Simulation summary

When C15H13Cl2N3O5 (Cc) is calculated with r2SCAN+rVV10, the mh* (3° from c*) is 9.3 m_0 and the hole effective mass along the b axis is 26 m_0.
We ran r2SCAN meta-GGA on In2SrSi2O8 (P2_1/c) and found that its mn* at 9° to the bc-plane normal is 0.49 m_0 and its me* perpendicular to that axis is 0.48 m_0.
When SrLaPd (Cmcm) is calculated with r2SCAN+rVV10, the absorptive part of the interband relative permittivity at 0.5 eV is 43, the absorptive part of the interband relative permittivity at 0.75 eV is 30, the absorptive part of the interband relative permittivity at 1 eV is 23, the absorptive part of the interband relative permittivity at 1.25 eV is 22, the absorptive part of the interband relative permittivity at 1.5 eV is 16 and the absorptive part of the interband relative permittivity at 2 eV is 9.9.
When AuSc4C2As (P-6m2) is calculated with r2SCAN meta-GGA, the calculated bandgap is 0.0 eV.
We ran r2SCAN+rVV10 on Cs2RbBi2Br9 (P321) and found that its mean atomic volume is 38 Å³ per atom.
We ran r2SCAN meta-GGA on YNi5Si3 (Pnma) and found that its mean atomic volume is 13 Å³ per atom.
We ran r2SCAN meta-GGA on PdAgRb2F6 (Fm-3m) and found that its average palladium spin moment with its induced spin polarisation included is 0.99 Bohr magnetons.
We ran HSE06 hybrid DFT on Sc3AsSe2 (Immm) and found that its calculated bandgap is 0.0 eV.
When Al3MnV12 (Pmmm) is calculated with r2SCAN meta-GGA, the d(log moment)/d(log volume) is 2.94 and the inverse volume compressibility is 165 GPa.
We ran r2SCAN meta-GGA on YRhIn (Pnma) and found that its absorptive part of the interband relative permittivity at 0.5 eV is 56, its absorptive part of the interband relative permittivity at 0.75 eV is 45, its absorptive part of the interband relative permittivity at 1 eV is 36, its absorptive part of the interband relative permittivity at 1.25 eV is 27, its absorptive part of the interband relative permittivity at 1.5 eV is 23 and its absorptive part of the interband relative permittivity at 2 eV is 17.
When C16H30NiO6 (P-1) is calculated with r2SCAN+rVV10, the calculated smallest direct gap is 2.68 eV.
We ran r2SCAN meta-GGA on AgPtSr3 (Cmmm) and found that its ⟨q_Bader⟩(Sr) is 1.23 e, its ⟨q_Bader⟩(Pt) is -2.12 e and its ⟨q_Bader⟩(Ag) is -1.55 e.
We ran r2SCAN+rVV10 on InHg2AgS4 (Cm) and found that its Vzz(Ag) is 4.93 ×10²¹ V/m², its silver electric field gradient (EFG) asymmetry parameter is 0.04, its Vzz(In) is -8.36 ×10²¹ V/m², its indium electric field gradient (EFG) asymmetry parameter is 0.01, its In quadrupolar coupling magnitude is 156 MHz and its highest pure quadrupole resonance frequency of indium is 26.0 MHz.
When PaCs5O6 (C2/m) is calculated with r2SCAN+rVV10, the calculated bandgap is 0.0 eV.
When C10H10N4OS (P-1) is calculated with r2SCAN+rVV10, the electron effective mass mn* (density of states) is 4.0 m_0, the effective density of states for electrons at T = 300 K is 2e+20 per cm³, the energy separation to the next conduction band is 0.04 eV, the effective hole mass is 3.1 m_0, the hole density-of-states effective mass is 3.2 m_0 and the NV (300 K) is 1.4e+20 per cm³.
When AlZnAg2Ba (Imm2) is calculated with r2SCAN meta-GGA, the mean Bader basin volume V_Bader of Ba is 27.0 Å³, the mean Bader basin volume V_Bader of Ag is 25.1 Å³, the mean Bader basin volume V_Bader of Zn is 21.6 Å³ and the mean Bader basin volume V_Bader of Al is 18.7 Å³.